When a surface Co atom (bonded to H and 9 Co; level with the adsorbate-free surface's top heavy atom; one of 3 alike) beside reacted HBr (split into Br (on Co) and H (on Co)) on bare Co(0001) (coverage 1.19 per nm²) is calculated with RPBE ΔSCF on r2SCAN+rVV10 geometries (remark: other products may be lower; about the mean of a spin-split line), the EB(Co 2p3/2) − EB(substrate Co 2p3/2) is -0.14 eV.